| crystal | symmetry | system | functional | remark | surface energy σ [J m-2] | measured |
|---|---|---|---|---|---|---|
| (100) orthorhombic Cu5AuSn2 surface | No. 25 | - | r2SCAN meta-GGA | - | 0.97 | - |
| Mn5BeB2 | I4/mcm | (114) surface | r2SCAN meta-GGA | - | 2.50 | - |
| (11-1) monoclinic NiAlO2 surface | No. 11 | - | r²SCAN+U | - | 1.07 | - |
| (11-1) monoclinic Li3AlF6 surface | No. 12 | - | r2SCAN meta-GGA | - | 0.30 | - |
| YMgPTe | Pnma | (101) surface | r²SCAN+rVV10 | - | 0.66 | - |
| PbZr2O2 | I4/mmm | (105) surface | DFT (PBEsol) | - | 1.06 | - |
| (11-21) trigonal Cs3(TeO3)Cl surface | No. 156 | - | r2SCAN meta-GGA | - | 0.10 | - |
| (213) tetragonal Mo3Co4ZnGe4 surface | No. 121 | spin polarization neglected | r²SCAN+rVV10 | may be polar | 2.65 | - |
| (10-11) rhombohedral RbBaNiIrO6 surface | No. 166 | - | r2SCAN meta-GGA | may be polar | 0.66 | - |
| (110) cubic Sn3Sb2Se3 surface | No. 221 | - | r²SCAN+rVV10 | - | 0.37 | - |
| (111) orthorhombic Bi2TeO6 surface | No. 64 | - | r2SCAN meta-GGA | - | 0.94 | - |
| (201) orthorhombic KBiTc2O6 surface | No. 31 | - | r²SCAN+rVV10 | may be polar | 1.40 | - |
| (001) orthorhombic WO2 surface | No. 62 | - | r2SCAN meta-GGA | - | 0.70 | - |
| (001) monoclinic PdSeO3 surface | No. 11 | - | r²SCAN+rVV10 | - | 0.22 | - |
| BaHg2(AsO4)2 | P-1 | (10-1) surface | r2SCAN meta-GGA | - | 0.60 | - |
| Mo3Mn | P4/mmm | (211) surface | r2SCAN meta-GGA | - | 2.92 | - |
| (110) tetragonal Co8Si surface | No. 139 | - | r2SCAN meta-GGA | - | 2.15 | - |
| AlP3O6F6 | R-3c | (10-10) surface | r²SCAN+rVV10 | - | 0.05 | - |
| (111) monoclinic SiTeSe surface | No. 11 | - | r²SCAN+rVV10 | - | 0.20 | - |
| MgCoNi | Imma | (013) surface | r2SCAN meta-GGA | - | 1.83 | - |
| SbO2 | C2 | (101) surface | r2SCAN meta-GGA | may be polar | 0.46 | - |
| orthorhombic-I ZrO2 | Pbca | (101) surface | r2SCAN meta-GGA | - | 1.54 | ZrO2 (monoclinic, P21/c): mean surface energy = 2.9 J/m² (surface enthalpy, hydrated surface, averaged over facets, calorimetry on nanoparticles) |
| B6P | R-3m | (12-32) surface | r2SCAN meta-GGA | may be polar | 3.10 | - |
| (10-2) monoclinic Be9BO9N surface | No. 8 | - | r2SCAN meta-GGA | - | 1.49 | - |
| (10-2) monoclinic MnFeF5 surface | No. 15 | - | r²SCAN+U | - | 0.47 | - |
| Sc3HfH8 | Cmmm | (201) surface | r2SCAN meta-GGA | - | 1.08 | - |
| (015) orthorhombic TaNb3Be4B4 surface | No. 25 | - | r2SCAN meta-GGA | - | 3.71 | - |
| Li2Pt5Al | Pbam | (021) surface | r2SCAN meta-GGA | - | 1.73 | - |
| Lu2MgSe4 | Fd-3m | (111) surface | r2SCAN meta-GGA | - | 0.76 | - |
| (001) tetragonal CuGa3P2S2 surface | No. 115 | - | r²SCAN+rVV10 | may be polar | 1.41 | - |
| ZrP2O5F4 | P21/m | (100) surface | r²SCAN+rVV10 | - | 0.13 | - |
| (01-15) rhombohedral HfN surface | No. 166 | - | DFT (PBEsol) | - | 2.06 | - |